{"compound": "ScTa₄V₇", "space_group": "Cmm2", "system": "close pair", "method": "DFT (PBEsol)", "remark": "doubtful: the average over energy may be far from the value at the Fermi level itself, and can even change the other way", "electronic DOS in a window of about ±0.4 eV centered on the Fermi energy [states/eV per atom]": 1.299}
{"compound": "Ca2Cu3ZnGa4", "space_group": "P-4m2", "system": "Sn substituting for Ga (site 3 of 3), 1 in 16", "method": "HSE06 hybrid DFT", "remark": "doubtful: the cells may differ in a second way, such as a distortion that only some of them made, so their differences needn't come from the stated change", "substitutional energy [eV]": -0.16}
{"compound": "B₂Ba₂NiO₆(100)", "space_group": "C2/m", "system": "12.3 Å film", "method": "N12-SX", "VBM depth below vacuum [eV]": 4.58}
{"compound": "KTlCdSnTe4", "space_group": "I222", "method": "DFT (PBEsol)", "transverse elastic wave velocity in the polycrystal [km s⁻¹]": 1.454, "Debye characteristic temperature from elastic data [K]": 151.4}